DFT results

Zn3AgSc3Si2 (space group P-62m, no. 189) by DFT (PBEsol) (remark: without LO-TO splitting) -> top optical phonon 330 cm⁻¹
GaHg2CuS4 (space group I-42m, no. 121) by PET-OMat-S (machine-learned potential) -> bulk modulus 59 GPa
Al4CuAg2Ir (space group P3m1, no. 156), uniaxial strain ∥ [11-20]: -1.6% by DFT (PBEsol) -> volume 15.5 Å³ per atom
Pd5Ge (space group C2/m, no. 12) by AM05 (remark: doubtful: it includes the strain energy of another functional's geometry) -> energy of formation -0.30 eV per atom